Computed values

1T-TiS2, Ag-for-Ti substitution, 1 out of 9; rVV10; density of states within about 0.4 eV of the Fermi level: 0.341 states/eV per atom